{"formula": "wurtzite zinc(II) oxide", "case": "Ni_i, with the pure elements as reservoirs", "xc": "rev-vdW-DF2 with HSE06 band edges", "remark": "a lower state may be missing; not checked against measurements", "formation energy with the Fermi level at midgap [eV]": 2.08, "defect charge state q (EF at midgap) [e]": 2}
{"formula": "ordered GeSe0.75S0.25", "sg": "P-1, #2", "case": "F_i, an ordered alloy, with the pure elements as reservoirs", "xc": "r2SCAN+rVV10 with HSE06 band edges", "remark": "a lower state may be missing; not checked against measurements", "formation energy with the Fermi level at midgap [eV]": -2.44, "defect charge state q (EF at midgap) [e]": 1}
{"formula": "2H-tungsten diselenide", "case": "P_i, with the pure elements as reservoirs", "xc": "rev-vdW-DF2 with HSE06 band edges", "remark": "a lower state may be missing; not checked against measurements", "formation energy with the Fermi level at midgap [eV]": 2.51, "defect charge state q (EF at midgap) [e]": -1}
{"formula": "tetragonal BTO", "sg": "P4mm, #99", "case": "Hf_Ti, with the pure elements as reservoirs", "xc": "rev-vdW-DF2 with HSE06 band edges", "remark": "the perfect host is probably unstable at 0 K; not checked against measurements", "formation energy with the Fermi level at midgap [eV]": -0.84, "defect charge state q (EF at midgap) [e]": 0.00}
{"formula": "CuAu-ordered GaAlAs2", "sg": "P-4m2", "case": "Mg on Ga's site, an ordered alloy, with the pure elements as reservoirs", "xc": "r2SCAN with HSE06 band edges", "remark": "not checked against measurements", "formation energy with the Fermi level at midgap [eV]": -0.13, "defect charge state q (EF at midgap) [e]": -1}
{"formula": "zinc-blende indium(III) arsenide", "case": "Na_In, with the pure elements as reservoirs", "xc": "r2SCAN+rVV10 with HSE06 band edges", "remark": "not checked against measurements", "formation energy with the Fermi level at midgap [eV]": 2.06, "defect charge state q (EF at midgap) [e]": -1}
{"formula": "2H-molybdenum disulphide", "sg": "P6_3/mmc, #194", "case": "Si_S, with the pure elements as reservoirs", "xc": "HSE", "remark": "not checked against measurements", "formation energy with the Fermi level at midgap [eV]": 3.05, "defect charge state q (EF at midgap) [e]": -1, "defect formation energy of the -1 charge state for EF at the valence band edge [eV]": 3.77, "defect formation energy of the -2 charge state for EF at the valence band edge [eV]": 4.94}
{"formula": "alpha-NbO2", "sg": "I41/a", "case": "Br on O's site, on the 16f site with 3 Nb neighbours at a mean 2.04 Å, with the pure elements as reservoirs", "xc": "r2SCAN with HSE06 band edges", "remark": "a lower state may be missing; not converged with the cell's size; not checked against measurements", "formation energy with the Fermi level at midgap [eV]": 5.36, "defect charge state q (EF at midgap) [e]": 1}
{"formula": "sphalerite zinc telluride", "case": "Hf_Zn, with the pure elements as reservoirs", "xc": "HSE", "remark": "a hybrid suits this metal reservoir poorly; not checked against measurements", "formation energy with the Fermi level at midgap [eV]": 1.65, "defect charge state q (EF at midgap) [e]": 1, "defect formation energy of the +2 charge state for EF at the valence band edge [eV]": -0.47, "defect formation energy of the +1 charge state for EF at the valence band edge [eV]": 0.48, "defect formation energy of the 0 charge state for EF at the valence band edge [eV]": 2.16, "defect formation energy of the -1 charge state for EF at the valence band edge [eV]": 4.31}
{"formula": "ordered Hf0.5Zr0.5O2", "sg": "Cmmm, #65", "case": "Bi_Zr, with the pure elements as reservoirs", "xc": "r2SCAN with HSE06 band edges", "remark": "not checked against measurements", "formation energy with the Fermi level at midgap [eV]": 7.95, "defect charge state q (EF at midgap) [e]": -1}
{"formula": "t-zirconium dioxide", "case": "Li_Zr, with the pure elements as reservoirs", "xc": "HSE", "remark": "a hybrid suits this metal reservoir poorly; not checked against measurements", "formation energy with the Fermi level at midgap [eV]": 6.80, "defect charge state q (EF at midgap) [e]": -3, "defect formation energy of the +2 charge state for EF at the valence band edge [eV]": 7.77, "defect formation energy of the -1 charge state for EF at the valence band edge [eV]": 11.77, "defect formation energy of the -3 charge state for EF at the valence band edge [eV]": 15.41}
{"formula": "Al7BN8", "sg": "Cm, #8", "case": "C_B, an ordered alloy, with the pure elements as reservoirs", "xc": "r2SCAN with HSE06 band edges", "remark": "not checked against measurements", "formation energy with the Fermi level at midgap [eV]": 4.49, "defect charge state q (EF at midgap) [e]": 1}
{"formula": "B-niobium(V) oxide", "case": "H_i, with the pure elements as reservoirs", "xc": "r2SCAN with HSE06 band edges", "remark": "a lower state may be missing; not checked against measurements", "formation energy with the Fermi level at midgap [eV]": -1.20, "defect charge state q (EF at midgap) [e]": 1}
{"formula": "rhombohedral LN", "sg": "R3c, #161", "case": "Cu_i, with the pure elements as reservoirs", "xc": "HSE", "remark": "a lower state may be missing; the guest may have taken a host atom's site; not checked against measurements", "formation energy with the Fermi level at midgap [eV]": 0.57, "defect charge state q (EF at midgap) [e]": 2, "defect formation energy of the +4 charge state for EF at the valence band edge [eV]": -6.74, "defect formation energy of the +3 charge state for EF at the valence band edge [eV]": -6.16, "defect formation energy of the +2 charge state for EF at the valence band edge [eV]": -4.66, "defect formation energy of the +1 charge state for EF at the valence band edge [eV]": -1.54}
{"formula": "wurtzite gallium(III) nitride", "case": "Pt_Ga, with the pure elements as reservoirs", "xc": "rev-vdW-DF2 with HSE06 band edges", "remark": "not checked against measurements", "formation energy with the Fermi level at midgap [eV]": 5.68, "defect charge state q (EF at midgap) [e]": 0.00}
{"formula": "β-silicon carbide", "case": "P_i, with the pure elements as reservoirs", "xc": "HSE", "remark": "a lower state may be missing; not checked against measurements", "formation energy with the Fermi level at midgap [eV]": 8.07, "defect charge state q (EF at midgap) [e]": 2, "defect formation energy of the +2 charge state for EF at the valence band edge [eV]": 5.84, "defect formation energy of the +1 charge state for EF at the valence band edge [eV]": 7.05, "defect formation energy of the 0 charge state for EF at the valence band edge [eV]": 8.88}
{"formula": "bixbyite dysprosia", "case": "W_Dy, on the 8a site with 6 O neighbours at a mean 2.28 Å, with the pure elements as reservoirs", "xc": "r2SCAN with HSE06 band edges", "remark": "the guest's 4f shell is frozen; not checked against measurements", "formation energy with the Fermi level at midgap [eV]": 4.11, "defect charge state q (EF at midgap) [e]": 3}
{"formula": "zinc-blende GeSi", "sg": "F-43m", "case": "Mn on Ge's site, with the pure elements as reservoirs", "xc": "rev-vdW-DF2 with HSE06 band edges", "remark": "not checked against measurements", "formation energy with the Fermi level at midgap [eV]": 1.91, "defect charge state q (EF at midgap) [e]": 0.00}
{"formula": "diamond-cubic germanium", "case": "Cd_Ge, with the pure elements as reservoirs", "xc": "r2SCAN with HSE06 band edges", "remark": "an unsure finite-size correction; not checked against measurements", "formation energy with the Fermi level at midgap [eV]": 1.55, "defect charge state q (EF at midgap) [e]": -1}
{"formula": "monoclinic arsenic selenide", "case": "Ti_i, with the pure elements as reservoirs", "xc": "HSE", "remark": "a lower state may be missing; a hybrid suits this metal reservoir poorly; not checked against measurements", "formation energy with the Fermi level at midgap [eV]": -0.92, "defect charge state q (EF at midgap) [e]": 0.00, "defect formation energy of the +3 charge state for EF at the valence band edge [eV]": -3.35, "defect formation energy of the +2 charge state for EF at the valence band edge [eV]": -2.96, "defect formation energy of the 0 charge state for EF at the valence band edge [eV]": -0.92, "defect formation energy of the -2 charge state for EF at the valence band edge [eV]": 2.37}
{"formula": "zinc-blende GaP", "sg": "F-43m", "case": "In on Ga's site, with the pure elements as reservoirs", "xc": "rev-vdW-DF2 with HSE06 band edges", "remark": "not checked against measurements", "formation energy with the Fermi level at midgap [eV]": 0.70, "defect charge state q (EF at midgap) [e]": 0.00}
{"formula": "alpha-silicon nitride", "case": "Se_N, on the 6c site with 3 Si neighbours at a mean 1.73 Å, with the pure elements as reservoirs", "xc": "HSE", "remark": "not checked against measurements", "formation energy with the Fermi level at midgap [eV]": 5.48, "defect charge state q (EF at midgap) [e]": 1, "defect formation energy of the +1 charge state for EF at the valence band edge [eV]": 2.41, "defect formation energy of the -1 charge state for EF at the valence band edge [eV]": 10.69, "defect formation energy of the -3 charge state for EF at the valence band edge [eV]": 20.60}
{"formula": "ordered In0.75Al0.25As", "sg": "P-43m, #215", "case": "Na_Al, an ordered alloy, with the pure elements as reservoirs", "xc": "r2SCAN+rVV10 with HSE06 band edges + a polaron self-interaction correction", "remark": "not converged with the cell's size; not checked against measurements", "formation energy with the Fermi level at midgap [eV]": 2.32, "defect charge state q (EF at midgap) [e]": -1}
{"formula": "2H-molybdenum ditelluride", "case": "C_Te, with the pure elements as reservoirs", "xc": "HSE", "remark": "not checked against measurements", "formation energy with the Fermi level at midgap [eV]": 2.76, "defect charge state q (EF at midgap) [e]": 0.00, "defect formation energy of the 0 charge state for EF at the valence band edge [eV]": 2.76, "defect formation energy of the -1 charge state for EF at the valence band edge [eV]": 3.55}
{"formula": "α-aluminum oxide", "case": "Be_Al, with the pure elements as reservoirs", "xc": "HSE", "remark": "not checked against measurements", "formation energy with the Fermi level at midgap [eV]": 1.81, "defect charge state q (EF at midgap) [e]": -1, "defect formation energy of the +1 charge state for EF at the valence band edge [eV]": 3.85, "defect formation energy of the 0 charge state for EF at the valence band edge [eV]": 4.66, "defect formation energy of the -1 charge state for EF at the valence band edge [eV]": 5.86}
{"formula": "fluorite calcium fluoride", "case": "H_F, with the pure elements as reservoirs", "xc": "HSE", "remark": "not checked against measurements", "formation energy with the Fermi level at midgap [eV]": 5.26, "defect charge state q (EF at midgap) [e]": 0.00, "defect formation energy of the +2 charge state for EF at the valence band edge [eV]": -4.04, "defect formation energy of the 0 charge state for EF at the valence band edge [eV]": 5.26, "defect formation energy of the -2 charge state for EF at the valence band edge [eV]": 24.12}
{"formula": "cubic indium(III) phosphide", "sg": "F-43m, #216", "case": "Hf_In, with the pure elements as reservoirs", "xc": "HSE", "remark": "a hybrid suits this metal reservoir poorly; not checked against measurements", "formation energy with the Fermi level at midgap [eV]": -0.62, "defect charge state q (EF at midgap) [e]": 1, "defect formation energy of the +1 charge state for EF at the valence band edge [eV]": -1.33}
{"formula": "α-aluminium fluoride", "sg": "R-3c, #167", "case": "B_Al, with the pure elements as reservoirs", "xc": "r2SCAN with HSE06 band edges", "remark": "not checked against measurements", "formation energy with the Fermi level at midgap [eV]": 6.59, "defect charge state q (EF at midgap) [e]": 0.00}
{"formula": "wurtzite beryllia", "sg": "P6_3mc, #186", "case": "Na_i, with the pure elements as reservoirs", "xc": "rev-vdW-DF2 with HSE06 band edges", "remark": "a lower state may be missing; not checked against measurements", "formation energy with the Fermi level at midgap [eV]": 6.43, "defect charge state q (EF at midgap) [e]": 1}
{"formula": "Al3YN4", "sg": "Cm, #8", "case": "H_i, an ordered alloy, with the pure elements as reservoirs", "xc": "rev-vdW-DF2 with HSE06 band edges", "remark": "a lower state may be missing; not checked against measurements", "formation energy with the Fermi level at midgap [eV]": -0.27, "defect charge state q (EF at midgap) [e]": 1}
{"formula": "silicon-I", "case": "B_Si, with the pure elements as reservoirs", "xc": "rev-vdW-DF2 with HSE06 band edges", "remark": "not checked against measurements", "formation energy with the Fermi level at midgap [eV]": 0.51, "defect charge state q (EF at midgap) [e]": -1}
{"formula": "hexagonal La2O3", "sg": "P-3m1", "case": "Ge on La's site, with the pure elements as reservoirs", "xc": "r2SCAN with HSE06 band edges", "remark": "not checked against measurements", "formation energy with the Fermi level at midgap [eV]": 5.23, "defect charge state q (EF at midgap) [e]": 1}